{"formula": "Pt2Pd2In", "sg": "Immm, #71", "xc": "r2SCAN meta-GGA", "D_calc [g/cm3]": 14.94, "average nearest-neighbor distance [angstrom]": 2.763, "a-axis lattice constant [angstrom]": 2.893, "lattice constant b [angstrom]": 3.933, "unit-cell edge length c [angstrom]": 14.02, "average nearest-neighbor distance at the 12-coordinate In site [angstrom]": 2.840}
{"formula": "CuPS", "sg": "Pnma, #62", "xc": "PET-MAD-S 1.6 (machine-learned potential)", "ΔEf [eV atom⁻¹]": -0.33}
{"formula": "Zr2SSeTe2", "sg": "Pm, #6", "xc": "rVV10", "ΔEf [eV atom⁻¹]": -1.17}
{"formula": "K2BeO2", "sg": "I4/mmm, #139", "xc": "PBEsol+D3(BJ)", "theoretical bandgap energy [eV]": 2.80}
{"formula": "Ti2Te", "sg": "P63/mmc, #194", "xc": "r2SCAN meta-GGA", "D_calc [g/cm3]": 6.126, "average nearest-neighbor distance [angstrom]": 2.783, "a-axis lattice constant [angstrom]": 3.420, "unit-cell edge length c [angstrom]": 11.95, "average nearest-neighbor distance at the 6-coordinate Te site [angstrom]": 2.783}
{"formula": "fluorite-type PtGa2", "sg": "Fm-3m, #225", "case": "+2% uniaxial strain along [001]", "xc": "HSE06 hybrid DFT", "remark": "without LO-TO splitting", "ω_max(Γ) [cm^-1]": 170}
{"formula": "In4NAs3", "sg": "R3m, #160", "xc": "r²SCAN+D4", "density of states N(E) averaged over approximately EF ± 0.2 eV [states/eV per atom]": 0.079}
{"formula": "Sr2HfAlO6", "sg": "Fm-3m, #225", "xc": "DFT (PBEsol)", "ΔEf [eV atom⁻¹]": -3.12}
{"formula": "MgHgS2", "sg": "P3m1", "case": "+0.75% uniaxial strain along [1-100]", "xc": "DFT (PBEsol)", "theoretical bandgap energy [eV]": 0.54}
{"formula": "CdHgTe2", "sg": "P3m1, #156", "xc": "HSE06 hybrid DFT", "theoretical bandgap energy [eV]": 0.58}
{"formula": "Mg2AgGaSe4", "sg": "I-42m, #121", "case": "+1.12% shear strain between [100] and [001]", "xc": "r2SCAN meta-GGA", "average nearest-neighbor distance [angstrom]": 2.485, "shortest bond length from Mg to its first coordination sphere [angstrom]": 2.568, "maximum first-shell bond length around magnesium [angstrom]": 2.573}
{"formula": "ScZrIn", "sg": "I4mm, #107", "xc": "MACE-MPA-0 (machine-learned potential)", "remark": "doubtful: it relaxed to a cell whose proportions differ from the given one's by over 8%", "Voigt–Reuss–Hill shear modulus [GPa]": 39.73, "modulus of elasticity (Hill average) [GPa]": 102.0, "elastic stiffness c11 [GPa]": 138.6, "elastic stiffness c12 [GPa]": 25.17, "elastic stiffness c13 [GPa]": 69.99, "elastic stiffness c33 [GPa]": 97.76}
{"formula": "LaAuCdSb2", "sg": "P3m1, #156", "xc": "HSE06 hybrid DFT", "theoretical bandgap energy [eV]": 0.55}
{"formula": "Zr3S3SeTe2", "sg": "P31m, #157", "xc": "DFT-LDA", "cell volume per atom [Å³/atom]": 24.1}
{"formula": "Cs2ScInBr6", "sg": "R-3", "xc": "DFT-LDA", "average ε∞": 3.967, "directionally averaged long-wavelength refractive index": 1.992}
{"formula": "Cs4Sn3PbSb4", "sg": "P3m1, #156", "case": "-2.4% biaxial strain in the (10-10) plane", "xc": "evGW@r²SCAN", "remark": "doubtful: the step to a band edge, which was taken from another method's bands, may not hold here", "theoretical bandgap energy [eV]": 0.32}